DFT results

Task: estimate the r2SCAN+D4 result for Hf3TiPoTe [P4mm].
Answer: formation energy -0.5 eV per atom